Calculated properties

At the HSE06 hybrid DFT level, SrAg2SiTe3Se (P1) shows a theoretical band gap of 0.73 eV.